Calculated properties

DFT (r2SCAN) run on InGaZnO4 in the amorphous phase, Zn atom (neighbours O at 1.89, 1.91, 1.99 and 2.14 Å; nearest metal Zn at 2.83 Å; 2.48 Å from the defect) at an O vacancy (charge +2; the missing O was bonded to 1 In and 2 Zn; nearest metals In at 2.2 Å, Zn at 2.4 Å, Zn at 2.5 Å, Ga at 2.7 Å and Ga at 2.8 Å) (remark: such values missed their lab check; a learned potential made the glass) finished: quadrupole coupling C_Q of ⁶⁷Zn = 28.2 MHz, field-gradient asymmetry η = 0.25
DFT (r2SCAN) run on Cl at the Mo/TaN coincidence phase boundary, (110) plane of Mo against the N-terminated (0001) plane of WC-type TaN, solute replacing Mo, d = 1.4 Å from the interface plane, solute density 1/1.05 nm⁻², coincidence cell 15:14, twist 0.4°, ε(TaN) = 1.4%, -0.7% (remark: not checked against measurements; an idealized interface, with no sites tried inside the TaN) finished: segregation energy from a substitutional site in bulk Mo (negative if bound) = -1.23 eV
rev-vdW-DF2 run on Mo(CH2CHCH2)Cp adsorbed on Mo(110) finished: shortest bond from adsorbate Mo to surface Mo = 2.56 Å, shortest bond from adsorbate C to surface Mo = 2.13 Å, shortest bond from adsorbate H to surface Mo = 2.15 Å, longest Mo-C bond length within the adsorbate = 2.42 Å, longest C-C bond length within the adsorbate = 1.51 Å
ωB97M-V//ωB97X-D3(BJ) run on ion-pair process e⁻ + RuBr2(CO)3 → [RuBr2(CO)2]⁻ + [CO]⁺ + e⁻ (gas phase) (remark: not checked against measurements) finished: thermochemical threshold energy at 0 K = 12.18 eV
r²SCAN+rVV10 run on neodymium substituted on the hafnium site at the 180° domain wall on (010) in ferroelectric Pca2_1 Hf0.5Zr0.5O2, opposite sign of tetragonal distortion in the two domains, no polar-layer offset, local Pbca structure, cations layered along [001], defect of charge -1 at fractional coordinates (0, 0, 0) of the paraelectric parent, wall area 53 Å² per defect finished: shortest bond of Nd (at its best place at the wall) = 2.22 Å, Bader charge of Nd (at its best place at the wall) = 2.20 e, shortest bond of Nd (in its preferred domain) = 2.21 Å, Bader charge of Nd (in its preferred domain) = 2.21 e
hybrid DFT (HSE06) run on ferroelectric Pca21-phase Hf0.75Zr0.25O2 with uncompensated V_O (1.56% of O sites), zero pressure, one Hf24Zr8O63 SQS (remark: not checked against measurements) finished: calculated band gap (counting any defect levels) = 2.41 eV
LDA on rescaled PBEsol geometries run on Cu (Fm-3m, No. 225), {100}-microfaceted close-packed step (A step) on the (111) surface, obtained from the unreconstructed stepped (112) surface with single-layer steps and 5.8 Å terraces (remark: the same calculation in r2SCAN+rVV10 missed its lab check) finished: step formation energy per period = 333 meV, step formation energy per length = 133.7 meV/Å
rev-vdW-DF2 run on reaction RuCl4* + AlCl3* → AlCl4* + RuCl3* on the Al-terminated RuAl(100) surface (remark: this method puts whole depositions too far uphill; a bond is so stretched that an adsorbate may be little more than its pieces) finished: reaction energy (each species adsorbed separately) = -0.26 eV